Computed values

Within r2SCAN, the (10-17) surface of LuCu2Zn2P3 [R-3m] is found to have a work function of 4.70 eV.

the hexagonal scandium arsenide(11-20) surface [No. 194] was studied in r2SCAN, where its work function equals 3.96 eV.

the hexagonal LiGa2(11-21) surface [No. 180] was studied in r2SCAN, where its work function equals 3.49 eV.

Within r2SCAN, the monoclinic Na2CaTi3W3FeCo5As9(010) surface [No. 8] (NSP calculation) is found to have a work function of 4.09 eV.